Simulation summary

When TlYBeF$_6$ (space group P2$_1$/m) is calculated with r2SCAN shifted to the HSE06 gap + SOC, the index of refraction at 589 nm along a principal axis tilted 42° from a is 1.64, the n (λ = 589 nm, E at 19° to c) is 1.65 and the index of refraction along b at a wavelength of 589 nm is 1.66.
We ran r2SCAN+rVV10 shifted to the HSE06 gap on Y$_2$H$_2$BrCl$_3$ (space group P3m1) and found that its n(E ⊥ c) at 589 nm is 2.07 and its real part of the refractive index for E ∥ c at 589 nm is 1.95.
We ran r2SCAN shifted to the HSE06 gap on Sr$_2$Ta$_2$O$_7$ (space group Cmcm) and found that its refractive index along the a axis at 589 nm is 2.02, its index of refraction along b at a wavelength of 589 nm is 2.01 and its real part of the refractive index for E ∥ c at 589 nm is 2.06.
When RbPbAsCl$_6$ (space group P312) is calculated with r2SCAN+rVV10 shifted to the HSE06 gap, the n(E ⊥ c) at 589 nm is 2.02 and the real part of the refractive index for E ∥ c at 589 nm is 1.97.
When Rb2SnTeS2 (space group C2/m) is calculated with r2SCAN+rVV10 shifted to the HSE06 gap, the index of refraction along b at a wavelength of 589 nm is 2.06, the index of refraction at 589 nm along a principal axis tilted 54° from a is 2.18 and the n (λ = 589 nm, E at 17° to c) is 2.50.
We ran r2SCAN shifted to the HSE06 gap on Q-phase NaNbO$_3$ and found that its refractive index along the a axis at 589 nm is 2.25, its index of refraction along b at a wavelength of 589 nm is 2.23 and its real part of the refractive index for E ∥ c at 589 nm is 2.17.
When Rb$_4$ScPu$_3$S$_8$ (space group R-3m) is calculated with r2SCAN+rVV10 shifted to the HSE06 gap, the n(E ⊥ c) at 589 nm is 2.76 and the real part of the refractive index for E ∥ c at 589 nm is 2.20.
When RbZnAlAs$_2$ (space group Cmme) is calculated with r2SCAN+rVV10 shifted to the HSE06 gap, the refractive index along the a axis at 589 nm is 3.22, the index of refraction along b at a wavelength of 589 nm is 2.82 and the real part of the refractive index for E ∥ c at 589 nm is 3.21.
When Cr$_4$OF$_{11}$ (space group P-1) is calculated with r2SCAN+U shifted to the HSE06 gap, the n (λ = 589 nm, E at 36° to c) is 1.67, the refractive index along the a axis at 589 nm is 1.68 and the refractive index at 589 nm in a direction 42° from the b axis is 2.14.
We ran r2SCAN+rVV10 shifted to the HSE06 gap on CuP$_4$S$_3$Br (space group Cmce) and found that its refractive index along the a axis at 589 nm is 2.53, its index of refraction along b at a wavelength of 589 nm is 2.75 and its real part of the refractive index for E ∥ c at 589 nm is 2.50.
When YTiNbO6 (space group P-31c) is calculated with r2SCAN shifted to the HSE06 gap, the n(E ⊥ c) at 589 nm is 2.25 and the real part of the refractive index for E ∥ c at 589 nm is 2.10.
We ran r2SCAN shifted to the HSE06 gap on Ca$_4$Nb$_2$O$_9$ (space group P1) and found that its index of refraction at 589 nm along a principal axis tilted 56° from a is 2.05, its n (λ = 589 nm, E at 51° to c) is 2.08 and its n (λ = 589 nm, E at 42° to c) is 2.10.
When Cs$_3$Ho$_2$TmTe$_6$ (space group C2/m) is calculated with r2SCAN+rVV10 shifted to the HSE06 gap, the n(589 nm, E ⊥ ab) is 2.61, the index of refraction along b at a wavelength of 589 nm is 2.80 and the refractive index along the a axis at 589 nm is 2.80.
When LiVOF$_4$ (space group P2$_1$/c) is calculated with r2SCAN shifted to the HSE06 gap, the n (λ = 589 nm, E at 8° to c) is 1.67, the refractive index nearly perpendicular to (100) at a wavelength of 589 nm is 1.76 and the index of refraction along b at a wavelength of 589 nm is 1.80.
We ran r2SCAN shifted to the HSE06 gap on Cr$_2$ZrO$_8$ (space group Pmn2$_1$) and found that its refractive index along the a axis at 589 nm is 2.14, its index of refraction along b at a wavelength of 589 nm is 2.13 and its real part of the refractive index for E ∥ c at 589 nm is 2.13.
We ran r2SCAN+U shifted to the HSE06 gap on Fr$_2$CoO$_3$ (space group Cmcm) and found that its refractive index along the a axis at 589 nm is 2.09, its index of refraction along b at a wavelength of 589 nm is 2.05 and its real part of the refractive index for E ∥ c at 589 nm is 2.06.
We ran r2SCAN+U+rVV10 shifted to the HSE06 gap on RbCo$_2$CrCl$_8$ (space group R-3) and found that its n(E ⊥ c) at 589 nm is 1.93 and its real part of the refractive index for E ∥ c at 589 nm is 1.96.
When Ca$_2$Pd$_3$O$_8$ (space group C2/m) is calculated with r2SCAN shifted to the HSE06 gap, the RI (589 nm, ⊥ bc plane) is 2.40, the real part of the refractive index for E ∥ c at 589 nm is 2.63 and the index of refraction along b at a wavelength of 589 nm is 2.65.
We ran r2SCAN+U shifted to the HSE06 gap on α-iron(II) molybdate and found that its index of refraction along b at a wavelength of 589 nm is 2.66, its real part of the refractive index for E ∥ c at 589 nm is 2.69 and its RI (589 nm, ⊥ bc plane) is 3.07.
We ran r2SCAN+rVV10 shifted to the HSE06 gap on CH$_6$CaN$_2$O$_{10}$Re$_2$ (space group P-1) and found that its refractive index at 589 nm in a direction 26° from the b axis is 1.81, its index of refraction at 589 nm along a principal axis tilted 14° from a is 1.86 and its n (λ = 589 nm, E at 41° to c) is 1.88.
We ran r2SCAN+U shifted to the HSE06 gap on CrVO$_3$ (space group R-3) and found that its n(E ⊥ c) at 589 nm is 2.52 and its real part of the refractive index for E ∥ c at 589 nm is 2.40.
When C$_{15}$H$_{14}$O$_5$ (space group P2$_1$) is calculated with r2SCAN+rVV10 shifted to the HSE06 gap, the index of refraction at 589 nm along a principal axis tilted 32° from a is 1.65, the n (λ = 589 nm, E at 43° to c) is 1.72 and the index of refraction along b at a wavelength of 589 nm is 1.78.
When C$_2$H$_3$KS$_3$ (space group P2$_1$/c) is calculated with r2SCAN+rVV10 shifted to the HSE06 gap, the n (λ = 589 nm, E at 9° to c) is 1.83, the index of refraction along b at a wavelength of 589 nm is 1.93 and the refractive index nearly perpendicular to (100) at a wavelength of 589 nm is 2.16.
We ran r2SCAN+rVV10 shifted to the HSE06 gap on GeH$_2$SI$_2$ (space group Cmc2$_1$) and found that its refractive index along the a axis at 589 nm is 2.47, its index of refraction along b at a wavelength of 589 nm is 3.28 and its real part of the refractive index for E ∥ c at 589 nm is 2.53.
We ran r2SCAN+rVV10 shifted to the HSE06 gap on Rb3InBr4 (space group I4/mmm) and found that its n(E ⊥ c) at 589 nm is 1.91 and its real part of the refractive index for E ∥ c at 589 nm is 1.84.
We ran r2SCAN+rVV10 shifted to the HSE06 gap on Cs$_3$TcN$_3$ (space group C2/m) and found that its n (λ = 589 nm, E at 25° to c) is 2.20, its index of refraction along b at a wavelength of 589 nm is 2.51 and its index of refraction at 589 nm along a principal axis tilted 40° from a is 2.84.
We ran r2SCAN+rVV10 shifted to the HSE06 gap on Ag2ZrBr6 (space group R-3) and found that its n(E ⊥ c) at 589 nm is 2.28 and its real part of the refractive index for E ∥ c at 589 nm is 2.18.
We ran r2SCAN shifted to the HSE06 gap on Li2SrTa2O7 (space group I4/mmm) and found that its n(E ⊥ c) at 589 nm is 2.04 and its real part of the refractive index for E ∥ c at 589 nm is 2.06.
When Cs$_3$Na$_2$SnP$_3$ (space group Cmce) is calculated with r2SCAN+rVV10 shifted to the HSE06 gap, the refractive index along the a axis at 589 nm is 3.12, the index of refraction along b at a wavelength of 589 nm is 3.09 and the real part of the refractive index for E ∥ c at 589 nm is 2.84.
When BaZnSnS$_4$ (space group Fdd2) is calculated with r2SCAN+rVV10 shifted to the HSE06 gap, the refractive index along the a axis at 589 nm is 2.34, the index of refraction along b at a wavelength of 589 nm is 2.26 and the real part of the refractive index for E ∥ c at 589 nm is 2.43.
Experimentally, Y2O3 (Ia-3) has a refractive index of 1.914 (ceramic, at 587.6 nm) and a refractive index of 1.92 (at 589 nm). When hexagonal Y$_2$O$_3$ (space group P-3m1) is calculated with r2SCAN shifted to the HSE06 gap, the n(E ⊥ c) at 589 nm is 2.03 and the real part of the refractive index for E ∥ c at 589 nm is 1.98.
When Cs$_3$Li$_2$PuBr$_9$ (space group P-3m1) is calculated with r2SCAN+rVV10 shifted to the HSE06 gap, the n(E ⊥ c) at 589 nm is 1.91 and the real part of the refractive index for E ∥ c at 589 nm is 2.09.